Calculated properties

formula & symmetry & system & expt. & theory & remark & ΔEf [eV per atom] \\
\hline
BaHgTe₂ & #166 & - & - & MACE-MPA-0 (machine-learned potential) & - & -0.77 \\
barium sulfate & #63 & - & BaSO4 (Pnma): formation enthalpy -1473.2 kJ/mol (298 K) & DFT-LDA & - & -2.53 \\
In₂Ga₂As₃Sb & #160 & - & - & rev-vdW-DF2 & doubtful: it includes the strain energy of another functional's geometry & -0.15 \\
Na₂V₃O₈ & #100 & - & - & PBE+U & - & -2.36 \\
Ba2ZrTiO6 & P4/mmm & - & - & DFT (PBE) & doubtful: it includes the strain energy of another functional's geometry & -3.16 \\
Cu3PBi & P-6m2 & - & - & PET-MAD-S 1.6 (machine-learned potential) & - & 0.24 \\
L12 Pt₃In & - & - & - & PET-OMat-S (machine-learned potential) & - & -0.37 \\
YScInN3 & C2/m & C2/m order with 71% unlike pairs & - & PET-OMAD-S (machine-learned potential) & - & -1.21 \\
Al₅Co₂MnPtNi & #6 & - & - & r2SCAN meta-GGA & doubtful: it includes the strain energy of another functional's geometry & -0.59 \\
NaLiGe₂ & #44 & - & - & r2SCAN+D3(BJ) & doubtful: it includes the strain energy of another functional's geometry & 0.06 \\
Ba5Cl2Br8 & P4/n & - & - & DFT (PBE) & - & -2.44 \\
ZrTiH₂ & #25 & - & - & PET-OMat-S (machine-learned potential) & - & -0.39 \\
CeMg2Si2-type BaPd₂As₂ & - & - & - & PW91 & - & -0.79 \\
Ag₃Cu₃Sn₂ & #6 & - & - & DFT (PBE) & - & 0.04 \\
Zr₄PdPt₃Si₄ & #6 & - & - & WC & doubtful: it includes the strain energy of another functional's geometry & -1.17 \\
LaNbO4 & P2/c & - & - & SevenNet-l3i5 (machine-learned potential) & - & -3.09 \\
Lu4P2O3 & P-6m2 & - & - & DFT (PBE) & - & -2.40 \\
WMoS₃Te & #187 & - & - & PBE+D3(BJ) & - & -0.74 \\
K₂TaNbO₆ & #123 & - & - & r2SCAN meta-GGA & - & -2.82 \\
TaFeAs & Pnma & - & - & DFT (PBE) & - & -0.39 \\
Nb₂WMoO₈ & #47 & - & - & DFT (PBE) & doubtful: it includes the strain energy of another functional's geometry & -2.16 \\
FeMn₇C₂ & #123 & - & - & DFT (PBEsol) & doubtful: it includes the strain energy of another functional's geometry & 0.00 \\
In₂GaAlP₄ & #8 & - & - & revPBE & doubtful: it includes the strain energy of another functional's geometry & -0.34 \\
Ag₂In₂SnSb & #115 & - & - & DFT (PBE) & doubtful: it includes the strain energy of another functional's geometry & 0.03 \\
NbSiC₂ & #156 & - & - & MS2 & doubtful: it includes the strain energy of another functional's geometry & 0.03 \\
HfSi3O8 & C2/m & - & - & DFT (PBE) & doubtful: it includes the strain energy of another functional's geometry & -2.62 \\
GaAlS3 & R-3c & - & - & MACE-MPA-0 (machine-learned potential) & - & -0.69 \\
Fe₃Ga & #139 & - & - & DFT (PBEsol) & not the ground state & -0.03 \\
Mg7Al & P-6m2 & - & - & DFT (PBEsol) & - & 0.02 \\
Ti₂Ru₄IrAl₃ & #99 & - & - & DFT (PBEsol) & - & -0.77 \\
LiCa₂LaTi₄O₁₂ & #139 & - & - & DFT (PBEsol) & doubtful: it includes the strain energy of another functional's geometry & -3.10 \\
BaGa₂ZrO₆ & #155 & - & - & DFT (PBEsol) & - & -2.42 \\